baddeleyite-type HfO2, C at an interstitial site, total magnetization (μB): 0 for q = +4, 1 for q = +3, metastable minimum for q = +4
functional: DD-r2SCAN
remark: one charge is never the lowest (negative U)
transition level above valence band (+4/+3): 2.84 eV
transition level below conduction band (+4/+3): 3.74 eV

CuAu-I Ga0.5Al0.5As, substitutional Hf on the Ga site, ordered alloy
functional: r2SCAN with HSE06 band edges
remark: spin-orbit coupling matters here, and is left out; less sure for a partly filled d or f shell; this method missed its lab check
transition level above valence band (+1/0): 1.45 eV
transition level below conduction band (+1/0): 0.40 eV

interstitial O in amorphous In-Zn oxide (In:Zn = 1:1), at a site where it rests at charge 0 as a peroxide ion, with O bonded to Zn at 2.04 Å, In at 2.19 Å, In at 2.21 Å, and O bonded to Zn at 2.16 Å, In at 2.23 Å
functional: r²SCAN
remark: a learned potential made the glass; not checked against measurements, and a related check on crystals missed; one site in one model; in a larger cell the conduction band may take its electrons
transition level above valence band (0/-2): 0.40 eV

O_S substitutional impurity in free-standing monolayer SnS with a puckered honeycomb lattice
functional: r2SCAN+rVV10
remark: the same atoms are lower as another defect; one charge is never the lowest in HSE06 (negative U); such values missed their lab check
transition level above valence band (-1/-2): 1.99 eV
transition level below conduction band (-1/-2): -0.12 eV
transition level relative to the vacuum level (-1/-2): -2.96 eV

Zr vacancy in freestanding monolayer 1T-ZrSe2
functional: r2SCAN+rVV10
remark: one charge is never the lowest in HSE06 (negative U); such values missed their lab check
transition level above valence band (0/-1): 0.85 eV
transition level below conduction band (0/-1): -0.01 eV
transition level relative to the vacuum level (0/-1): -5.14 eV
transition level above valence band (-1/-2): 0.55 eV
transition level below conduction band (-1/-2): 0.29 eV
transition level relative to the vacuum level (-1/-2): -5.44 eV

free-standing 2H-WS2 monolayer with Ga at the W site
functional: r2SCAN+rVV10
remark: such values missed their lab check
transition level above valence band (+1/0): -0.03 eV
transition level below conduction band (+1/0): 2.01 eV
transition level relative to the vacuum level (+1/0): -5.98 eV
transition level above valence band (0/-1): 1.16 eV
transition level below conduction band (0/-1): 0.81 eV
transition level relative to the vacuum level (0/-1): -4.79 eV

P on Se's site in free-standing monolayer 1T-SnSe2
functional: HSE
remark: the defect holds the carrier little better than the perfect sheet does; the same atoms are lower as another defect; such values missed their lab check
transition level above valence band (+2/+1): -0.08 eV
transition level below conduction band (+2/+1): 1.60 eV
transition level relative to the vacuum level (+2/+1): -6.66 eV

tetragonal BaTiO3 (space group P4mm), substitutional Cr on the Ti site
functional: HSE
remark: the perfect host is probably unstable at 0 K; less sure for a partly filled d or f shell; a charge may not be stable; the host's gap is unsure; this method missed its lab check
transition level above valence band (+1/0): 1.14 eV
transition level below conduction band (+1/0): 2.23 eV
transition level above valence band (0/-1): 1.17 eV
transition level below conduction band (0/-1): 2.19 eV

added Ir atom in a-HfSiO4, ensemble mean over amorphous models, lowest-energy site in each
functional: PBEsol on r2SCAN geometries
remark: not checked against measurements; a learned potential made the glass
transition level above valence band (+3/+1): 1.14 eV
transition level above valence band (+1/-1): 2.35 eV

rutile GeO2 (space group P4_2/mnm), substitutional Ni on the Ge site, charge-state-specific ground-state geometry
functional: DD-r2SCAN
remark: not checked against measurements
transition level above valence band (-1/-2): 2.63 eV
pressure coefficient of the transition level's height above the valence band (-1/-2): 26 meV/GPa
pressure coefficient of the transition level's depth below the conduction band (-1/-2): 27 meV/GPa

2H-MoS2 (space group P6_3/mmc), substitutional B on the Mo site
functional: G₀W₀@r2SCAN + r2SCAN+rVV10 relaxation energies
remark: not converged with the cell's size; not checked against measurements
transition level above valence band (-1/-2): 1.06 eV

wurtzite GaN (space group P63mc), interstitial Co
functional: r2SCAN with HSE06 band edges
remark: a lower state may be missing; less sure for a partly filled d or f shell; the host's gap may be too narrow
transition level above valence band (+2/+1): 1.07 eV
transition level below conduction band (+2/+1): 2.15 eV
transition level above valence band (+1/0): 3.02 eV
transition level below conduction band (+1/0): 0.20 eV